First-principles data

According to DD-RSH-CAM, Sb on Mg's site in MgAl2O4 spinel (space group Fd-3m) (remark: the host's gap may be too wide) has a transition level above valence band (0/-1) of 7.47 eV and a transition level below conduction band (0/-1) of 1.76 eV.